Simulation summary

Compound & Space group & Case & Method & Remark & Hall carrier concentration n_H at 295 K (from the magnitude of the mean R_H) [×10²² cm⁻³] & μ_H(295 K) per nm of mean free path [cm2/V·s] \\
\hline
Al1 Hf1 Pt1 & P-62c & r2SCAN structure & LAK + Boltzmann transport with a constant mean free path & the same calculation in r2SCAN missed its lab check; so anisotropic that a polycrystal's value can lie far from the mean & 0.621 & 3.53 \\